Calculated properties

r2SCAN predicts that Fe<sub>3</sub>Ir<sub>4</sub>Si (No. 139) has a formation energy of -0.32 eV/atom.
PET-OMat-S (machine-learned potential) gives PbGe2Se3 (P21/m) a volume of 27.1 Å³/atom.
r2SCAN predicts that BaAg2GeSe3S (Cm) (-1.5% biaxial strain in the (010) plane) has an energy relative to the unstrained cell of 2.834 meV/atom and a mean in-plane stress, positive in tension of -1.125 GPa.
r2SCAN gives TiO (P-62m) (-1.5% biaxial strain in the (0001) plane) a density of states within about 0.2 eV of the Fermi level of 0.096 states/eV per atom and a mean in-plane stress, positive in tension of -7.341 GPa.
HSE06+D3(BJ) predicts that C<sub>5</sub>H<sub>4</sub>Br<sub>2</sub>OS<sub>2</sub> (No. 15) (under 1 GPa) has a calculated smallest direct gap of 3.535 eV and a hole mass (harmonic mean over directions) of 0.961 m_e.
PBEsol+DMFT predicts that Ti<sub>4</sub>AuIn<sub>3</sub> (No. 123) has a largest lasting moment of a d shell in the paramagnet of 0.432 μB, a largest instantaneous moment of a d shell of 1.723 μB and a mass enhancement of the quasiparticles of 1.468.
LDA predicts that C10H8Cl2F2N2Pt (P-1) (at 1 GPa) has a calculated band gap of 2.16 eV.
PET-OMat-S (machine-learned potential) gives HgBe3S3Te (R3m) a lowest optical phonon at the zone centre (negative if imaginary) of 19.62 cm⁻¹.